DFT results

LDA gives CsRbSc2Se4 (space group C2/m) (-1.5% uniaxial strain along [001]) a directionally averaged hole effective mass (harmonic mean) of 0.369 m_e. PBEsol gives cubic La2ScAlO6 (space group Fm-3m) a crystallographic density Dx of 6.278 g/cm³, an avg. NN distance rNN of 2.061 Å, a cell parameter a of 7.784 Å and a ⟨d⟩ from the Sc site to its 6 NNs of 2.024 Å. HSEsol gives hexagonal MoReTe4 (space group P-6m2) (under 3 GPa) a net magnetization of 0.17 μ_B/atom. PBEsol predicts that cubic ScZrCo4 (space group F-43m) has an average volume per atom of 12.9 Å3/atom.